At the r²SCAN molecular dynamics level, one impact of a neutral 15 eV He atom on bare W(100) (incident along the normal, on a line that passes 0.46 Å from W at the top and 1.80 Å from W 1.5 Å below the top, slab at 0 K) (remark: not checked against measurements; one trajectory, not a mean) shows an exit energy of the reflected He of 14.15 eV, a ratio of outgoing to incoming kinetic energy for scattered helium of 94.3 %, an off-normal exit angle of the reflected He projectile of 49 degrees and a total scattering angle of reflected He with respect to the incident beam direction of 131 degrees.